Simulation summary

1. Y6SbP2S3 (C2/m): r2SCAN+SOC density of states within about 0.4 eV of the Fermi energy 0.300 states/eV per atom
2. tetragonal MgSc2Pt2 (#127), (100) facet, film 11.2 angstroms in thickness: PBEsol (remark: doubtful) density of states within about 0.2 eV of the Fermi energy 0.807 states/eV per atom
3. MnFe2Pt4Ni4 (Immm): r2SCAN mean separation ⟨d⟩ between manganese and its 12 closest neighbors 2.725 angstrom
4. orthorhombic Si7GeSn6 (#44), neutral V_Sn defect (site 5 of 6), 28-atom supercell, elemental reference states: r2SCAN+SOC (remark: doubtful: it includes the strain energy of another functional's geometry) formation energy 1.67 eV